Simulation summary

ZrSe3 in P21/m, no. 11, 2D slab, 2 monolayers | DFT (LDA) | computed min. direct gap 0.511 eV
ZrHf2S6 in C2/m, no. 12, 2D slab, 1 ML | PBE0@PBE | computed min. direct gap 2.926 eV
SnGeS2Se2 in Pm, no. 6, 2D slab, 2 monolayers | PBE+D3 | computed min. direct gap 0.353 eV
GeSb2Se2Te2 in R3m, no. 160 | hybrid DFT (HSE06) (remark: doubtful: the step to a band edge, which was taken from another method's bands, may not hold here) | computed min. direct gap 0.667 eV